Relaxed structures from a DFT study of interstitial H in amorphous In-Ge oxide (In:Ge = 5:1)

They can include metastable forms and reference structures, such as a clean host or a free molecule. Learned potentials proposed many of the starting structures, and made any amorphous part.

A periodic cell (Ge10HIn50O95, charge +1), relaxed in r2SCAN:
156
Lattice="12.8137 0 0 0 12.8137 0 0 0 12.8137" pbc="T T T"
In 9.055 11.044 0.036
O 12.352 5.474 0.113
O 9.642 8.89 0.351
In 3.131 10.995 0.484
O 4.453 3.237 0.609
O 4.834 6.517 0.713
O 1.96 6.863 0.743
O 6.348 8.643 0.753
In 11.115 0.656 0.861
O 8.296 6.357 0.902
O 12.12 2.535 1.126
In 12.542 10.617 1.114
O 0.218 12.694 1.131
In 1.282 4.885 1.196
O 12.781 8.596 1.32
In 4.471 1.272 1.384
O 10.61 11.389 1.506
In 8.238 8.377 1.826
O 4.395 11.932 1.761
O 2.412 1.355 1.87
In 8.033 2.246 1.861
O 6.766 4.201 1.866
O 8.171 10.556 1.949
O 9.433 3.944 1.967
Ge 5.182 7.851 1.975
In 4.72 4.634 2.137
O 3.851 9.028 2.059
O 1.782 10.609 2.125
In 6.424 11.571 2.065
Ge 8.204 5.167 2.218
O 6.399 0.868 2.354
In 1.821 8.286 2.372
O 9.873 1.284 2.51
O 2.696 4.429 2.628
In 11.261 3.152 2.877
O 0.01 4.633 2.992
O 6.598 7.663 3.049
In 1.191 12.68 3.019
O 4.227 6.617 3.124
O 4.612 2.489 3.373
In 9.67 10.917 3.401
In 2.434 2.662 3.609
O 12.316 11.529 3.627
O 9.189 8.75 3.675
In 3.733 10.669 3.688
O 8.332 5.848 3.79
O 5.822 10.467 3.782
O 0.512 1.736 3.938
O 7.573 2.419 4.02
O 0.813 7.266 4.011
Ge 5.958 1.706 4.232
Ge 0.003 5.711 4.381
O 2.753 12.375 4.386
O 11.129 6.183 4.511
O 8.454 12.24 4.475
O 5.485 4.892 4.73
In 9.243 1.342 4.768
O 10.415 3.104 4.762
Ge 4.512 6.376 4.834
O 2.805 9.073 4.764
In 7.394 8.01 4.931
O 5.444 0.183 4.969
In 10.507 8.123 5.187
In 9.508 4.976 5.267
O 10.588 10.317 5.276
Ge 12.014 11.329 5.321
In 6.716 11.358 5.494
O 2.615 2.551 5.718
O 3.066 6.148 5.735
O 5.41 7.633 5.676
O 0.57 4.879 5.829
In 1.06 8.437 5.811
O 11.641 0.11 6.014
In 0.576 1.632 6.001
O 5.872 2.374 6.019
O 8.895 7.054 6.057
Ge 6.095 4.098 6.207
O 7.631 9.623 6.229
O 0.531 10.561 6.16
In 3.658 0.136 6.26
O 4.518 10.886 6.522
O 7.74 4.559 6.563
O 12 8.065 6.56
In 3.923 8.847 6.608
In 2.839 4.349 6.717
O 8.888 1.493 6.865
O 1.756 0.31 7.105
O 10.323 4.858 7.26
O 4.945 4.581 7.456
O 12.405 2.481 7.572
O 2.139 8.169 7.568
O 7.052 11.908 7.57
In 12.383 4.635 7.748
In 10.525 0.534 7.822
In 9.017 3.354 8.03
In 0.882 11.486 8.013
In 6.66 1.079 8.076
In 8.724 6.583 8.065
In 8.522 10.179 8.074
O 4.61 0.366 8.25
O 1.848 4.549 8.506
In 5.297 11.029 8.54
O 6.604 6.768 8.639
O 9.628 8.386 8.564
O 4.553 8.956 8.593
O 9.975 11.511 8.576
In 11.695 8.21 8.68
O 7.112 2.9 8.809
O 12.636 6.417 8.764
O 12.282 12.745 9.03
In 1.846 6.707 9.068
O 12.62 10.004 9.163
O 10.082 1.999 9.314
In 6.145 4.731 9.315
O 6.939 9.633 9.348
O 8.599 5.012 9.364
Ge 5.919 8.205 9.396
O 2.425 11.273 9.383
In 0.2 1.817 9.527
H 11.196 3.399 9.766
O 12.086 3.811 9.868
O 2.21 1.887 10.041
In 3.406 0.191 10.185
O 7.381 0.483 10.224
O 4.787 3.485 10.305
In 11.219 11.359 10.332
In 2.768 3.862 10.517
O 3.138 5.914 10.527
O 5.074 11.648 10.548
In 1.42 9.973 10.689
O 1.303 7.871 10.818
O 5.289 7.721 10.947
O 9.5 10.148 10.922
O 11.216 7.77 10.971
In 9.032 1.635 11.075
O 8.439 7.272 11.142
In 8.92 5.198 11.417
Ge 6.274 12.626 11.411
O 12.444 1.542 11.539
O 6.813 4.974 11.474
Ge 9.697 8.471 11.45
O 9.955 3.52 11.75
O 12.575 10.659 11.814
O 10.049 12.774 11.943
O 5.128 1.004 12.048
In 5.914 3.082 12.003
In 3.326 7.399 11.973
O 2.979 9.473 12.027
In 12.027 3.611 12.067
O 2.535 12.604 12.096
O 1.548 3.544 12.322
In 6.599 6.917 12.337
In 12.773 7.415 12.401
O 7.68 2.117 12.614
O 7.057 11.778 12.719
In 1.328 1.375 12.791

A periodic cell (Ge10HIn50O95, charge +1), relaxed in HSE06:
156
Lattice="12.8137 0 0 0 12.8137 0 0 0 12.8137" pbc="T T T"
In 9.062 11.059 0.05
O 12.365 5.446 0.08
O 9.597 8.908 0.366
In 3.119 11.008 0.452
O 4.467 3.22 0.62
O 4.812 6.518 0.713
O 1.939 6.854 0.733
O 6.309 8.63 0.772
In 11.1 0.656 0.929
O 8.23 6.406 0.953
O 12.066 2.551 1.114
In 12.535 10.634 1.096
O 0.208 12.713 1.146
In 1.277 4.872 1.173
O 12.742 8.603 1.261
In 4.471 1.258 1.393
O 10.612 11.387 1.542
O 4.396 11.896 1.729
In 8.197 8.409 1.844
O 2.427 1.34 1.863
In 7.982 2.264 1.854
O 9.366 3.985 1.906
O 6.729 4.218 1.89
O 8.162 10.582 1.95
Ge 5.167 7.827 1.993
In 4.689 4.627 2.119
O 3.82 8.975 2.119
O 1.76 10.577 2.054
In 6.416 11.586 2.059
Ge 8.149 5.196 2.232
O 6.379 0.865 2.343
In 1.758 8.297 2.307
O 9.824 1.329 2.497
O 2.675 4.401 2.597
In 11.174 3.283 2.788
O 12.797 4.678 2.966
In 1.244 12.66 3.015
O 4.284 6.558 3.137
O 6.577 7.721 3.082
O 4.598 2.476 3.391
In 9.646 10.911 3.414
In 2.442 2.663 3.619
O 12.401 11.517 3.631
O 9.162 8.766 3.689
In 3.768 10.59 3.686
O 8.313 5.846 3.803
O 5.849 10.511 3.797
O 0.605 1.673 3.97
O 7.545 2.409 4.006
O 0.812 7.302 3.99
Ge 5.936 1.724 4.272
Ge 12.799 5.752 4.357
O 2.803 12.287 4.363
O 11.112 6.224 4.473
O 8.49 12.26 4.493
In 9.247 1.387 4.72
O 10.391 3.168 4.676
O 5.516 4.882 4.772
O 2.838 9.076 4.844
Ge 4.551 6.357 4.85
O 5.462 0.195 5.007
In 7.394 8.042 4.95
In 10.508 8.139 5.179
O 10.635 10.315 5.223
In 9.514 5.008 5.267
Ge 12.064 11.316 5.307
In 6.757 11.394 5.503
O 2.598 2.615 5.723
O 3.1 6.129 5.73
O 5.426 7.626 5.693
O 0.539 4.962 5.816
In 1.083 8.414 5.826
In 0.636 1.61 6.017
O 5.883 2.386 6.032
O 11.72 0.066 6.057
O 8.898 7.077 6.057
Ge 6.12 4.098 6.239
O 7.657 9.659 6.237
O 0.538 10.525 6.184
In 3.676 0.009 6.252
O 12.004 8.069 6.542
O 7.762 4.569 6.565
In 3.938 8.819 6.645
O 4.566 10.849 6.56
In 2.872 4.364 6.74
O 9.009 1.526 6.801
O 1.799 0.256 7.08
O 10.328 4.848 7.251
O 4.971 4.588 7.48
O 12.474 2.495 7.562
O 2.157 8.114 7.578
O 7.059 11.938 7.59
In 12.387 4.639 7.721
In 10.532 0.513 7.809
In 9.026 3.333 8.002
In 8.715 6.572 8.046
In 0.854 11.483 8.011
In 8.533 10.167 8.087
In 6.587 1.067 8.15
O 4.587 0.326 8.261
O 1.865 4.566 8.506
O 9.625 8.365 8.554
O 4.573 8.957 8.615
In 5.337 11.013 8.557
O 9.966 11.509 8.587
O 7.101 2.902 8.731
O 6.613 6.771 8.659
In 11.687 8.199 8.654
O 12.618 6.41 8.759
O 12.277 12.75 9.03
In 1.822 6.69 9.086
O 12.595 9.988 9.159
O 10.053 1.977 9.304
In 6.168 4.724 9.319
O 8.571 4.998 9.331
Ge 5.927 8.197 9.417
O 6.95 9.623 9.352
O 2.368 11.259 9.398
In 0.217 1.82 9.513
H 11.193 3.382 9.743
O 12.078 3.794 9.842
O 2.232 1.89 9.987
In 3.367 0.16 10.157
O 7.353 0.525 10.252
O 4.804 3.506 10.318
In 11.223 11.341 10.318
In 2.78 3.85 10.513
O 5.072 11.67 10.544
O 3.091 5.905 10.562
In 1.391 9.951 10.691
O 1.281 7.868 10.817
O 9.518 10.149 10.947
O 5.295 7.708 10.958
O 11.201 7.778 10.992
In 9.047 1.634 11.09
O 8.452 7.258 11.177
In 8.909 5.188 11.367
Ge 6.263 12.635 11.43
O 12.483 1.559 11.518
O 6.821 4.976 11.481
Ge 9.692 8.472 11.481
O 9.963 3.538 11.709
O 12.577 10.696 11.803
In 5.91 3.083 12.012
In 12.031 3.593 12.035
In 3.318 7.394 11.978
O 2.955 9.46 12.034
O 10.046 12.801 11.999
O 5.142 1.006 12.087
O 2.536 12.62 12.082
O 1.564 3.523 12.319
In 6.592 6.912 12.357
In 12.758 7.386 12.381
O 7.686 2.156 12.606
O 7.065 11.773 12.708
In 1.324 1.365 12.799

A periodic cell (Ge10HIn50O95, charge +1), relaxed in r2SCAN:
156
Lattice="12.8137 0 0 0 12.8137 0 0 0 12.8137" pbc="T T T"
In 1.318 1.355 -0.001
In 9.041 11.042 0.029
O 12.324 5.47 0.137
O 9.63 8.874 0.343
In 3.129 10.947 0.505
O 4.454 3.221 0.598
O 4.817 6.515 0.694
O 6.334 8.645 0.732
In 11.127 0.682 0.806
O 1.937 6.843 0.778
O 8.258 6.32 0.872
O 12.088 2.572 1.126
In 12.529 10.622 1.123
In 1.233 4.865 1.248
O 0.209 12.693 1.164
O 12.771 8.602 1.322
In 4.454 1.258 1.365
O 10.597 11.396 1.49
O 4.397 11.93 1.745
In 8.032 2.236 1.843
In 8.229 8.369 1.804
O 2.414 1.332 1.893
O 9.407 3.946 1.948
O 6.74 4.198 1.871
O 8.16 10.549 1.939
Ge 5.175 7.848 1.959
In 4.695 4.618 2.133
O 3.845 9.023 2.055
In 6.42 11.574 2.054
Ge 8.177 5.161 2.229
O 1.779 10.596 2.15
O 6.389 0.874 2.327
In 1.804 8.279 2.388
O 9.863 1.279 2.489
O 2.688 4.423 2.667
In 11.224 3.158 2.869
O 12.807 4.616 3.033
O 6.604 7.651 3.024
In 1.174 12.672 3.049
O 4.245 6.608 3.107
O 4.615 2.498 3.37
In 9.671 10.923 3.383
In 2.432 2.633 3.612
O 12.294 11.513 3.632
O 9.195 8.738 3.653
In 3.723 10.682 3.684
O 8.341 5.832 3.804
O 5.81 10.468 3.767
O 0.514 1.724 3.972
O 7.575 2.415 4.003
O 0.804 7.253 4.033
Ge 5.961 1.709 4.217
Ge 0.01 5.689 4.426
O 2.763 12.39 4.385
O 11.136 6.166 4.545
O 8.448 12.24 4.467
O 5.512 4.907 4.744
In 9.234 1.338 4.772
O 10.398 3.096 4.769
Ge 4.549 6.401 4.816
O 2.794 9.086 4.753
In 7.423 7.992 4.91
O 5.454 0.194 4.966
In 10.518 8.122 5.168
In 9.53 4.969 5.313
O 10.56 10.317 5.272
Ge 11.984 11.333 5.328
In 6.707 11.344 5.477
O 5.432 7.671 5.646
O 2.644 2.53 5.723
O 3.103 6.208 5.72
In 1.05 8.459 5.809
O 0.584 4.855 5.865
O 11.596 0.124 5.998
In 0.561 1.66 6.036
O 5.903 2.378 6.017
O 8.917 7.045 6.058
Ge 6.129 4.102 6.208
O 7.633 9.61 6.208
O 0.509 10.579 6.163
In 3.657 0.18 6.262
O 4.51 10.916 6.516
In 2.848 4.382 6.612
O 7.774 4.538 6.607
O 11.992 8.093 6.559
In 3.927 8.868 6.584
O 8.835 1.497 6.894
O 1.747 0.305 7.093
O 10.356 4.863 7.34
O 4.985 4.573 7.467
O 7.056 11.888 7.546
O 12.353 2.478 7.599
O 2.142 8.22 7.561
In 10.497 0.495 7.81
In 12.445 4.595 7.906
In 6.74 1.081 7.995
In 0.887 11.487 8.02
In 9.072 3.349 8.124
In 8.776 6.57 8.068
In 8.507 10.156 8.059
O 4.64 0.433 8.255
O 1.931 4.668 8.382
In 5.29 11.062 8.528
O 6.632 6.815 8.587
O 9.624 8.381 8.589
O 4.563 8.978 8.562
O 9.975 11.467 8.555
In 11.693 8.223 8.678
O 12.651 6.45 8.77
O 7.097 2.884 8.887
In 1.87 6.756 9.049
O 12.263 12.714 9.027
O 12.627 10.001 9.174
O 10.135 1.938 9.318
In 6.22 4.795 9.263
O 8.549 5.023 9.393
Ge 5.92 8.223 9.372
O 6.934 9.654 9.365
O 2.427 11.254 9.389
In 0.049 1.798 9.6
H 4.648 2.754 9.602
O 0.023 3.864 10.04
O 2.152 1.831 10.069
In 3.365 0.162 10.219
O 7.408 0.451 10.193
O 4.634 3.504 10.217
In 11.204 11.341 10.332
In 2.293 3.905 10.456
O 5.061 11.641 10.54
O 3.049 5.849 10.572
In 1.412 9.967 10.707
O 1.291 7.87 10.832
O 5.249 7.66 10.882
O 9.483 10.135 10.92
O 11.198 7.758 10.973
In 9.04 1.627 11.059
O 8.408 7.26 11.145
O 6.718 4.958 11.418
Ge 9.678 8.457 11.441
Ge 6.28 12.623 11.37
In 8.873 5.189 11.469
O 12.36 1.464 11.629
O 9.967 3.536 11.672
O 12.569 10.667 11.822
O 10.016 12.751 11.927
O 5.132 1.038 11.962
In 5.892 3.082 11.992
In 12.033 3.623 12.008
In 3.281 7.357 11.984
O 2.995 9.448 12.019
O 2.543 12.58 12.143
In 6.559 6.931 12.309
In 12.751 7.399 12.412
O 1.55 3.484 12.462
O 7.685 2.164 12.583
O 7.042 11.8 12.708

A periodic cell (Ge10HIn50O95, charge +1), relaxed in HSE06:
156
Lattice="12.8137 0 0 0 12.8137 0 0 0 12.8137" pbc="T T T"
In 1.308 1.35 0.015
In 9.049 11.056 0.043
O 12.333 5.445 0.115
O 9.592 8.889 0.363
In 3.106 10.973 0.47
O 4.473 3.202 0.605
O 4.797 6.516 0.69
O 6.301 8.628 0.75
O 1.918 6.83 0.765
In 11.112 0.682 0.864
O 8.2 6.362 0.92
O 12.041 2.58 1.119
In 12.524 10.636 1.107
In 1.223 4.851 1.234
O 0.201 12.707 1.182
O 12.744 8.609 1.264
In 4.454 1.244 1.365
O 10.6 11.391 1.525
O 4.397 11.901 1.706
In 7.989 2.251 1.835
In 8.194 8.395 1.821
O 2.428 1.318 1.894
O 9.352 3.979 1.909
O 6.712 4.211 1.895
O 8.15 10.57 1.939
Ge 5.163 7.823 1.973
In 6.412 11.588 2.039
In 4.669 4.606 2.116
O 3.817 8.969 2.11
O 1.763 10.57 2.091
Ge 8.133 5.185 2.244
O 6.37 0.87 2.311
In 1.749 8.284 2.324
O 9.821 1.317 2.476
O 2.67 4.394 2.635
In 11.15 3.254 2.805
O 12.783 4.646 3.019
O 4.301 6.549 3.115
O 6.585 7.703 3.054
In 1.217 12.656 3.052
O 4.605 2.488 3.389
In 9.649 10.912 3.393
In 2.439 2.631 3.622
O 12.369 11.508 3.646
O 9.176 8.746 3.662
In 3.745 10.614 3.67
O 8.326 5.83 3.818
O 5.826 10.513 3.768
O 0.589 1.671 4.006
O 7.549 2.401 3.989
O 0.802 7.285 4.012
Ge 5.94 1.725 4.252
Ge 12.812 5.724 4.408
O 2.809 12.316 4.368
O 11.124 6.196 4.519
O 8.481 12.251 4.483
In 9.223 1.37 4.744
O 10.367 3.135 4.706
O 5.539 4.896 4.782
Ge 4.585 6.381 4.826
O 2.822 9.098 4.826
In 7.426 8.005 4.926
O 5.474 0.205 5.001
In 10.519 8.132 5.161
O 10.6 10.313 5.226
In 9.536 4.99 5.313
Ge 12.019 11.328 5.323
In 6.738 11.362 5.475
O 2.623 2.589 5.726
O 3.13 6.193 5.703
O 5.445 7.659 5.659
In 1.072 8.45 5.82
O 0.565 4.931 5.859
O 11.646 0.091 6.04
O 5.922 2.388 6.032
In 0.615 1.641 6.055
O 8.923 7.059 6.059
Ge 6.145 4.103 6.239
O 7.656 9.631 6.204
O 0.506 10.555 6.193
In 3.679 0.064 6.259
O 12.001 8.097 6.538
O 4.56 10.883 6.546
In 2.851 4.405 6.625
O 7.789 4.547 6.608
In 3.944 8.846 6.614
O 8.881 1.504 6.86
O 1.786 0.259 7.072
O 10.361 4.843 7.328
O 5.002 4.581 7.486
O 7.077 11.902 7.549
O 12.415 2.489 7.597
O 2.16 8.173 7.564
In 10.488 0.477 7.804
In 12.45 4.6 7.887
In 6.719 1.076 8.007
In 0.862 11.491 8.025
In 9.074 3.337 8.101
In 8.764 6.566 8.053
In 8.517 10.146 8.058
O 4.646 0.397 8.25
O 1.928 4.689 8.38
In 5.338 11.055 8.538
O 6.638 6.815 8.613
In 11.684 8.219 8.648
O 9.625 8.367 8.568
O 4.583 8.984 8.579
O 9.966 11.462 8.568
O 7.093 2.888 8.831
O 12.627 6.449 8.77
O 12.253 12.72 9.029
In 1.841 6.748 9.062
O 12.604 9.988 9.172
O 10.098 1.919 9.303
In 6.231 4.788 9.265
O 8.541 5.019 9.363
Ge 5.925 8.22 9.391
O 6.948 9.643 9.36
O 2.371 11.256 9.413
In 0.081 1.796 9.59
H 4.642 2.772 9.618
O 2.185 1.844 10.006
O 0.036 3.858 10.034
In 3.348 0.15 10.191
O 7.396 0.482 10.209
O 4.655 3.517 10.231
In 11.208 11.327 10.322
In 2.277 3.904 10.455
O 5.064 11.663 10.53
O 3.005 5.849 10.592
In 1.385 9.951 10.709
O 1.273 7.87 10.833
O 5.257 7.659 10.897
O 9.505 10.134 10.95
O 11.184 7.761 10.996
In 9.052 1.625 11.069
O 8.421 7.248 11.181
O 6.729 4.956 11.418
In 8.867 5.18 11.42
Ge 6.278 12.631 11.376
Ge 9.677 8.458 11.476
O 12.394 1.478 11.611
O 9.973 3.551 11.636
O 12.573 10.703 11.813
O 5.15 1.038 11.988
In 5.892 3.079 11.995
In 12.032 3.605 11.986
In 3.272 7.355 11.986
O 2.961 9.438 12.036
O 10.016 12.778 11.979
O 2.549 12.612 12.129
In 6.554 6.923 12.327
In 12.739 7.369 12.393
O 1.554 3.465 12.463
O 7.694 2.199 12.575
O 7.051 11.793 12.692

A periodic cell (Ge10HIn50O95, charge +1), relaxed in r2SCAN:
156
Lattice="12.8137 0 0 0 12.8137 0 0 0 12.8137" pbc="T T T"
In 9.037 11.036 0.034
O 12.368 5.483 0.146
O 9.642 8.88 0.349
In 3.129 10.992 0.468
O 4.473 3.226 0.652
O 4.829 6.508 0.709
O 1.964 6.863 0.738
O 6.354 8.63 0.74
In 11.101 0.646 0.851
O 8.298 6.338 0.881
In 12.534 10.617 1.095
O 0.21 12.687 1.134
O 12.11 2.504 1.167
In 1.322 4.876 1.201
O 12.771 8.599 1.296
In 4.464 1.264 1.4
O 10.603 11.379 1.502
In 8.024 2.242 1.843
In 8.246 8.365 1.823
O 4.391 11.918 1.757
O 2.409 1.33 1.894
O 6.776 4.197 1.874
O 9.445 3.932 1.962
Ge 5.187 7.844 1.965
O 8.168 10.55 1.952
O 3.861 9.026 2.063
O 1.776 10.599 2.115
In 6.42 11.563 2.065
In 4.731 4.617 2.172
Ge 8.218 5.157 2.208
In 1.817 8.311 2.331
O 6.396 0.86 2.367
O 9.849 1.267 2.511
O 2.703 4.441 2.686
In 11.26 3.132 2.898
O 12.794 4.654 2.925
O 6.608 7.67 3.041
In 1.181 12.678 3.027
O 4.257 6.612 3.122
O 4.615 2.492 3.395
In 9.671 10.918 3.404
In 2.427 2.647 3.614
O 12.298 11.542 3.639
O 9.201 8.752 3.679
In 3.737 10.665 3.683
O 8.346 5.851 3.774
O 5.827 10.471 3.795
O 0.502 1.738 3.972
O 7.574 2.426 4.016
O 0.804 7.312 3.968
Ge 5.965 1.701 4.234
Ge 12.81 5.751 4.284
O 2.749 12.36 4.384
O 11.127 6.203 4.492
O 8.467 12.233 4.506
O 5.525 4.901 4.734
In 9.231 1.347 4.775
O 10.418 3.099 4.776
Ge 4.554 6.392 4.83
O 2.808 9.084 4.779
In 7.408 8.037 4.917
O 5.443 0.187 4.979
In 10.514 8.127 5.22
In 9.508 4.979 5.255
O 10.592 10.306 5.292
Ge 12.007 11.335 5.333
In 6.711 11.365 5.514
O 2.638 2.519 5.723
O 0.617 4.89 5.686
O 3.112 6.169 5.736
O 5.435 7.656 5.676
In 1.052 8.447 5.797
O 11.634 0.114 6.039
In 0.577 1.637 6.041
O 5.908 2.374 6.03
O 8.89 7.055 6.052
Ge 6.155 4.097 6.197
O 7.633 9.629 6.236
O 0.507 10.546 6.175
In 3.65 0.138 6.256
O 4.519 10.887 6.537
O 7.788 4.555 6.585
O 12.022 7.972 6.596
In 3.917 8.845 6.607
In 2.938 4.335 6.658
O 8.877 1.51 6.886
O 1.745 0.282 7.087
O 10.362 4.857 7.223
O 4.99 4.57 7.438
In 12.44 4.693 7.519
O 12.43 2.581 7.594
O 2.115 8.165 7.561
O 7.041 11.915 7.591
In 10.46 0.464 7.817
In 0.855 11.493 8.027
In 6.657 1.101 8.087
In 9.108 3.356 8.095
In 8.697 6.572 8.054
In 8.497 10.144 8.092
O 4.596 0.391 8.247
O 1.883 4.628 8.363
O 9.627 8.361 8.558
O 4.532 8.94 8.592
In 5.277 11.035 8.552
O 9.958 11.457 8.58
O 6.588 6.736 8.654
In 11.694 8.159 8.719
O 7.161 2.911 8.86
O 12.581 6.295 8.85
In 1.851 6.699 9.034
O 12.25 12.746 9.025
O 12.599 9.981 9.157
O 10.181 1.948 9.324
In 6.078 4.693 9.325
O 8.69 5.024 9.367
Ge 5.895 8.18 9.392
O 6.911 9.612 9.359
O 2.418 11.258 9.37
In 12.787 1.893 9.576
H 12.586 4.939 9.907
O 2.059 1.852 10.044
In 3.345 0.219 10.152
O 7.372 0.482 10.228
O 12.776 4.016 10.203
O 4.676 3.477 10.305
In 11.205 11.345 10.332
In 2.591 3.834 10.496
O 3.054 5.871 10.543
O 5.039 11.672 10.543
In 1.411 9.963 10.678
O 1.264 7.864 10.775
O 5.254 7.686 10.936
O 9.484 10.132 10.92
O 11.194 7.745 10.971
In 9.039 1.643 11.065
O 8.411 7.271 11.14
O 6.785 4.958 11.44
In 8.898 5.193 11.42
Ge 6.254 12.63 11.411
Ge 9.677 8.457 11.45
O 12.357 1.544 11.591
O 9.956 3.525 11.725
O 12.569 10.659 11.801
O 10.02 12.757 11.94
In 5.86 3.072 11.979
In 3.312 7.369 11.961
O 2.941 9.443 12.042
O 5.115 1.001 12.068
O 2.518 12.59 12.081
In 11.992 3.611 12.151
In 6.582 6.901 12.329
O 1.61 3.472 12.449
In 12.771 7.405 12.395
O 7.666 2.139 12.592
O 7.036 11.768 12.715
In 1.316 1.357 12.784

A periodic cell (Ge10HIn50O95, charge +1), relaxed in r2SCAN:
156
Lattice="12.8137 0 0 0 12.8137 0 0 0 12.8137" pbc="T T T"
In 9.049 11.031 0.026
O 12.362 5.473 0.091
O 9.651 8.877 0.342
In 3.125 11.009 0.449
O 4.465 3.226 0.607
O 4.835 6.506 0.702
O 1.962 6.856 0.726
O 6.356 8.627 0.739
In 11.106 0.644 0.853
O 8.302 6.341 0.889
O 12.116 2.518 1.13
In 12.544 10.614 1.097
O 0.217 12.692 1.112
In 1.297 4.866 1.166
O 12.78 8.593 1.303
In 4.47 1.265 1.38
O 10.611 11.375 1.501
O 4.393 11.921 1.741
In 8.037 2.236 1.841
In 8.248 8.364 1.815
O 2.411 1.348 1.861
O 6.775 4.19 1.855
O 8.173 10.547 1.942
O 9.443 3.931 1.968
Ge 5.191 7.839 1.964
In 6.422 11.558 2.048
In 4.727 4.621 2.129
O 3.859 9.012 2.056
O 1.787 10.604 2.1
Ge 8.212 5.154 2.209
In 1.824 8.29 2.338
O 6.399 0.856 2.355
O 9.869 1.27 2.508
O 2.699 4.428 2.626
In 11.27 3.134 2.881
O 12.811 4.643 2.936
O 6.61 7.663 3.037
In 1.196 12.685 3.003
O 4.257 6.595 3.118
O 4.619 2.489 3.372
In 9.671 10.908 3.396
In 2.435 2.658 3.599
O 12.328 11.534 3.619
O 9.201 8.741 3.669
In 3.734 10.661 3.662
O 8.335 5.837 3.781
O 5.824 10.466 3.774
O 0.512 1.74 3.944
O 7.581 2.417 4.006
O 0.815 7.282 3.979
Ge 5.968 1.695 4.216
Ge 0.004 5.724 4.317
O 2.758 12.364 4.365
O 11.131 6.184 4.488
O 8.47 12.229 4.49
O 5.532 4.884 4.73
In 9.242 1.341 4.767
O 10.428 3.095 4.764
Ge 4.548 6.362 4.827
O 2.813 9.074 4.761
In 7.41 8.008 4.915
O 5.449 0.179 4.96
In 10.521 8.115 5.195
In 9.512 4.966 5.255
O 10.61 10.3 5.264
Ge 12.028 11.324 5.311
In 6.716 11.352 5.493
O 2.64 2.524 5.708
O 0.594 4.875 5.741
O 3.104 6.123 5.726
O 5.43 7.631 5.667
In 1.064 8.435 5.792
O 11.654 0.101 6.019
In 0.586 1.627 6.011
O 5.909 2.36 6.017
O 8.903 7.045 6.045
In 3.664 0.131 6.24
Ge 6.154 4.083 6.195
O 7.637 9.615 6.219
O 0.527 10.541 6.162
O 4.532 10.883 6.521
O 7.789 4.537 6.583
O 12.023 7.995 6.574
In 3.936 8.846 6.589
In 2.927 4.314 6.695
O 8.9 1.497 6.87
O 1.761 0.285 7.074
O 10.351 4.865 7.242
O 5.001 4.553 7.449
O 2.147 8.155 7.544
O 12.427 2.538 7.568
In 12.415 4.657 7.606
O 7.056 11.902 7.57
In 10.49 0.459 7.806
In 8.723 6.562 8.047
In 0.872 11.492 8.011
In 6.674 1.083 8.07
In 9.123 3.336 8.093
In 8.514 10.14 8.072
O 4.612 0.379 8.234
O 1.897 4.583 8.434
In 5.293 11.028 8.54
O 6.61 6.746 8.637
O 9.642 8.355 8.554
O 4.552 8.938 8.579
O 9.988 11.443 8.56
In 11.711 8.175 8.694
O 12.65 6.35 8.812
O 7.188 2.876 8.853
In 1.899 6.702 9.032
O 12.276 12.743 9.021
O 12.624 9.983 9.15
O 10.169 1.92 9.319
In 6.163 4.692 9.311
O 6.931 9.616 9.348
O 8.638 5.008 9.361
Ge 5.915 8.183 9.383
O 2.433 11.256 9.357
In 0.033 1.891 9.543
H 12.583 4.978 9.939
O 2.108 1.874 10.011
O 12.351 4.026 10.009
In 3.365 0.211 10.138
O 7.38 0.452 10.218
O 4.767 3.454 10.281
In 11.225 11.344 10.325
In 2.728 3.825 10.488
O 3.114 5.877 10.536
O 5.044 11.657 10.534
In 1.429 9.959 10.666
O 1.305 7.857 10.782
O 5.279 7.698 10.932
O 9.504 10.131 10.912
O 11.218 7.749 10.96
In 9.036 1.617 11.053
O 8.437 7.262 11.137
In 8.917 5.189 11.413
Ge 9.699 8.456 11.442
Ge 6.26 12.613 11.404
O 12.383 1.556 11.544
O 6.807 4.956 11.455
O 9.907 3.494 11.773
O 12.585 10.642 11.798
O 10.042 12.749 11.937
In 5.905 3.059 11.982
In 3.329 7.38 11.96
O 2.967 9.456 12.028
O 5.12 0.991 12.052
In 11.964 3.604 12.087
O 2.516 12.607 12.061
O 1.574 3.508 12.344
In 6.597 6.902 12.324
In 12.786 7.414 12.389
O 7.667 2.079 12.599
O 7.042 11.749 12.705
In 1.315 1.377 12.763
